LaNbO6Pb2 [C2/m]
functional: HSE06 hybrid DFT
average Pb-site bond length (5 nearest neighbors): 2.585 angstrom